| Crystal | Case | Theory | Remark | Result |
|---|---|---|---|---|
| amorphous InGaZnO4 | In atom (bonded to 6 O; 3.82 Å from the defect) at an O vacancy holding two H (charge 0; as two H on metals; the missing O was bonded to 1 In, 1 Ga and 1 Zn; nearest metals Ga at 1.9 Å, Zn at 2.3 Å, In at 2.5 Å, Ga at 2.8 Å and Ga at 3.1 Å) | DFT (r2SCAN) | such values missed their lab check, which had only other elements; a learned potential made the glass; includes a lasting rearrangement of the glass | quadrupole coupling C_Q of ¹¹⁵In -118 MHz; field-gradient asymmetry η 0.37 |
| amorphous In-Ga-Zn oxide (In:Ga:Zn = 3:1:1) | In atom (bonded to 6 O at 2.12 to 2.40 Å), defect-free, quenched sample 4 | r2SCAN with semicore states | such values missed their lab check, which had only other elements; a learned potential made the glass | quadrupole coupling C_Q of ¹¹⁵In 209 MHz |
| a-InZnO (In:Zn = 2:1) | In atom (neighbours O at 2.05, 2.08, 2.16, 2.19 and 2.21 Å; nearest metal In at 3.04 Å; 2.76 Å from the defect) at an O vacancy (charge +2; the missing O was bonded to 3 In; nearest metals In at 2.2 Å, In at 2.2 Å, In at 2.8 Å, In at 3.3 Å and In at 3.6 Å) | HSE06 on r2SCAN geometries | such values missed their lab check, which had only other elements; a learned potential made the glass; includes a lasting rearrangement of the glass | quadrupole coupling C_Q of ¹¹⁵In 178 MHz; field-gradient asymmetry η 0.36 |
| amorphous In-Ga oxide (In:Ga = 2:1) | In atom (bonded to 6 O; 3.62 Å from the defect) at interstitial H (charge -1; as H on metal; nearest metals In at 1.9 Å, Ga at 2.4 Å, In at 2.6 Å, Ga at 2.9 Å and In at 3.0 Å) | HSE06 on r2SCAN geometries | such values missed their lab check, which had only other elements; a learned potential made the glass; usually not the lowest form at this charge | quadrupole coupling C_Q of ¹¹⁵In 241 MHz |
| amorphous In-Zn oxide (In:Zn = 5:1) | In atom (neighbours O at 2.06, 2.07, 2.13 and 2.16 Å; H at 1.83 Å; nearest metal Zn at 3.04 Å; 1.83 Å from the defect) at an O vacancy holding two H (charge 0; as two H on metals; the missing O was bonded to 3 In; nearest metals In at 2.0 Å, In at 2.1 Å, In at 2.3 Å, In at 2.8 Å and In at 3.3 Å) | LAK on r2SCAN geometries | such values missed their lab check, which had only other elements; a learned potential made the glass | quadrupole coupling C_Q of ¹¹⁵In 288 MHz; field-gradient asymmetry η 0.71 |
| amorphous 1:1:2 indium-gallium-zinc oxide | In atom (bonded to 5 O; 3.68 Å from the defect) at interstitial H (charge -1; as H on metal; nearest metals Zn at 1.7 Å, In at 1.9 Å, Zn at 3.2 Å, Ga at 3.3 Å and Ga at 3.3 Å) | LAK on r2SCAN geometries | such values missed their lab check, which had only other elements; a learned potential made the glass; usually not the lowest form at this charge | quadrupole coupling C_Q of ¹¹⁵In -88 MHz |
| amorphous 4:2:3 indium-gallium-zinc oxide | In atom (bonded to 5 O; 2.64 Å from the defect) at interstitial H (charge -1; as a hydroxyl; nearest metals Zn at 2.6 Å, In at 2.6 Å, In at 2.7 Å, Ga at 2.8 Å and Ga at 3.1 Å) | LAK on r2SCAN geometries | such values missed their lab check, which had only other elements; a learned potential made the glass; it may ionize in a larger cell; metals trap two of the electrons, and in HSE06 such forms are almost never as stable as charge +1 | quadrupole coupling C_Q of ¹¹⁵In 193 MHz |
| amorphous In-Ga-Zn oxide (In:Ga:Zn = 5:1:6) | In atom (bonded to 5 O and 1 H; to 6 O without the defect; 2.00 Å from the defect) at interstitial H (charge -1; as H on metal; nearest metals In at 1.9 Å, In at 2.0 Å, In at 2.2 Å, Zn at 2.9 Å and In at 3.5 Å) | LAK on r2SCAN geometries | such values missed their lab check, which had only other elements; a learned potential made the glass; usually not the lowest form at this charge; includes a lasting rearrangement of the glass; the sign means little, as η is near 1 | quadrupole coupling C_Q of ¹¹⁵In 202 MHz |
| amorphous 2:1:1 indium-gallium-zinc oxide | In atom (bonded to 6 O at 2.09 to 2.40 Å), defect-free, quenched sample 3 | DFT (r2SCAN) | such values missed their lab check, which had only other elements; a learned potential made the glass | quadrupole coupling C_Q of ¹¹⁵In 245 MHz; field-gradient asymmetry η 0.33 |
| a-InZnO (In:Zn = 1:1) | In atom (bonded to 4 O and 1 H; to 5 O without the defect; 2.17 Å from the defect) at an O vacancy holding one H (charge +1; as H on metal; the missing O was bonded to 4 In; nearest metals In at 2.1 Å, In at 2.2 Å, In at 2.8 Å, Zn at 3.2 Å and In at 3.2 Å) | DFT (r2SCAN) | such values missed their lab check, which had only other elements; a learned potential made the glass; includes a lasting rearrangement of the glass; the sign means little, as η is near 1 | quadrupole coupling C_Q of ¹¹⁵In 199 MHz; field-gradient asymmetry η 0.92 |
| amorphous 1:2:1 indium-gallium-zinc oxide | In atom (bonded to 5 O at 2.05 to 2.26 Å), defect-free, quenched sample 2 | HSE06 on r2SCAN geometries | such values missed their lab check, which had only other elements; a learned potential made the glass | quadrupole coupling C_Q of ¹¹⁵In -282 MHz |
| amorphous 2:1:2 indium-gallium-zinc oxide | In atom (bonded to 6 O; 3.77 Å from the defect) at an O vacancy holding one H (charge +1; as H on metal; the missing O was bonded to 2 In, 1 Ga and 1 Zn; nearest metals Zn at 1.9 Å, In at 2.2 Å, Ga at 2.4 Å, In at 2.6 Å and Zn at 3.1 Å) | LAK on r2SCAN geometries | such values missed their lab check, which had only other elements; a learned potential made the glass; the sign means little, as η is near 1 | quadrupole coupling C_Q of ¹¹⁵In -292 MHz |